DFT results

| compound | symmetry | method | V/N [Å³ per atom] |
|---|---|---|---|
| ZrTi2Co3 | No. 123 | r2SCAN meta-GGA | 14.3 |
| Bi5Ti2Ta15Nb2O54 | P1 | r²SCANh | 12.8 |
| Ta13VB4C12 | P-3m1 | r2SCAN meta-GGA | 10.6 |
| Mg17Zn5Ga2Se24 | Pm | r2SCAN meta-GGA | 25.5 |